Computed values

[SOGGA] CuHfSiAs (space group P4/nmm): mean density of states in a window of roughly ±0.2 eV centred on EF = 0.175 states/eV per atom
[GGA-PBEsol] YRu3Ni2 (space group P6/mmm) (remark: doubtful): mean density of states in a window of roughly ±0.2 eV centred on EF = 1.057 states/eV per atom
[GGA-PBEsol] TiSc2O (space group P63/mmc), +2% biaxial strain in the (0001) plane, other dimensions held: mean density of states in a window of roughly ±0.2 eV centred on EF = 0.882 states/eV per atom, elastic strain energy = 10.17 meV atom⁻¹, mean in-plane normal stress in the tension-positive convention = 5.282 GPa
[r2SCAN+rVV10] α-TiCl3 (space group R-3), on the lattice of VCl3: mean density of states in a window of roughly ±0.2 eV centred on EF = 0.706 states/eV per atom, electron spin polarization in an energy window around EF = 100 %, largest local magnetic moment (spin contribution) = 0.866 μ_B
[r2SCAN+rVV10] AuCuIn2 (space group P3m1): mean density of states in a window of roughly ±0.2 eV centred on EF = 0.382 states/eV per atom
[DFT-LDA] quaternary Heusler GaCoFeMn (space group F-43m), +1.5% biaxial strain in the (001) plane: mean density of states in a window of roughly ±0.2 eV centred on EF = 0.988 states/eV per atom, mean magnitude of the group velocity on the Fermi surface = 1.120 10⁵ m/s, electron spin polarization in an energy window around EF = 87.23 %, largest local magnetic moment (spin contribution) = 2.500 μ_B
[MS-PBEl] PtMn2Cr (space group Fm-3m), on the lattice of CrMn2Co (remark: doubtful): mean density of states in a window of roughly ±0.2 eV centred on EF = 0.536 states/eV per atom, mean magnitude of the group velocity on the Fermi surface = 3.300 10⁵ m/s, electron spin polarization in an energy window around EF = 63.03 %, largest local magnetic moment (spin contribution) = 3.540 μ_B
[PBEsol+U] CuCa3N2O (space group P4/mmm): mean density of states in a window of roughly ±0.2 eV centred on EF = 0.513 states/eV per atom
[MS-PBEl] ZrTiCN (space group R3m): mean density of states in a window of roughly ±0.2 eV centred on EF = 0.290 states/eV per atom, mean magnitude of the group velocity on the Fermi surface = 6.866 10⁵ m/s
[GGA-PBEsol] Cu2CeSi2 (space group I4/mmm): mean density of states in a window of roughly ±0.2 eV centred on EF = 1.310 states/eV per atom
[GGA-PBEsol] SnCuHf (space group P63mc) (remark: doubtful: the k-mesh, or the interpolation on it, may be too coarse): mean density of states in a window of roughly ±0.2 eV centred on EF = 0.379 states/eV per atom
[r2SCAN-L] ZnTiLa2As2O2 (space group P-4m2), +0.75% uniaxial strain along [100]: mean density of states in a window of roughly ±0.2 eV centred on EF = 0.530 states/eV per atom
[HSE12s] TaIrNi2 (space group P4/mmm): mean density of states in a window of roughly ±0.2 eV centred on EF = 0.397 states/eV per atom, mean magnitude of the group velocity on the Fermi surface = 2.775 10⁵ m/s, Hill shear modulus = 124.2 GPa, Hill-averaged Young's modulus = 324.3 GPa, C11 = 418.4 GPa, C12 = 240.2 GPa
[r²SCAN] η-AuSn4 (space group Ccce), started as Aea2: mean density of states in a window of roughly ±0.2 eV centred on EF = 0.405 states/eV per atom, ΔE (vs. Ccce phase) = 0.000 meV atom⁻¹
[GGA-PBEsol] Cu2Ge (space group P-62m): mean density of states in a window of roughly ±0.2 eV centred on EF = 0.288 states/eV per atom, ΔE (vs. Fm-3m phase) = 5.78 meV atom⁻¹
[revTPSS] RuSr2S4 (space group I4/mmm): mean density of states in a window of roughly ±0.2 eV centred on EF = 0.678 states/eV per atom
[r²SCAN] Ag6La2Ca (space group P6/mmm), -2.4% uniaxial strain along [11-20]: mean density of states in a window of roughly ±0.2 eV centred on EF = 0.686 states/eV per atom, elastic strain energy = 1.301 meV atom⁻¹, uniaxial normal stress (compression negative) = -0.891 GPa
[r²SCAN] Ga2CuIr2CrMn2 (space group P-4m2): mean density of states in a window of roughly ±0.2 eV centred on EF = 0.527 states/eV per atom, electron spin polarization in an energy window around EF = -17.68 %, largest local magnetic moment (spin contribution) = 3.671 μ_B
[HSE] PrMg6Ca (space group P-6m2): mean density of states in a window of roughly ±0.2 eV centred on EF = 0.808 states/eV per atom, electron spin polarization in an energy window around EF = 38.72 %, largest local magnetic moment (spin contribution) = 2.538 μ_B
[HSE] Li2Au2La (space group I4/mmm), +1.6% biaxial strain in the (001) plane, other dimensions held: mean density of states in a window of roughly ±0.2 eV centred on EF = 0.456 states/eV per atom
[HSE] AgNi4Ca2As3 (space group P-4m2): mean density of states in a window of roughly ±0.2 eV centred on EF = 0.386 states/eV per atom
[rev-vdW-DF2] Ta3Pd (space group Cmmm), at 8 GPa: mean density of states in a window of roughly ±0.2 eV centred on EF = 0.915 states/eV per atom, mean magnitude of the group velocity on the Fermi surface = 4.168 10⁵ m/s
[WC] AlFe3V2 (space group P4/mmm): mean density of states in a window of roughly ±0.2 eV centred on EF = 0.849 states/eV per atom, electron spin polarization in an energy window around EF = 52.43 %, largest local magnetic moment (spin contribution) = 0.888 μ_B, E_MCA (positive: easy axis, negative: easy plane) = -0.002 meV atom⁻¹, MAE per unit volume (positive for easy-axis anisotropy) = -0.035 MJ/m³, orbital magnetic moment of the most magnetic element = 0.006 μ_B
[HSE] AuPd4In (space group Cmmm) (remark: doubtful: it relaxed to a cell whose proportions differ from the given one's by over 8%): mean density of states in a window of roughly ±0.2 eV centred on EF = 0.243 states/eV per atom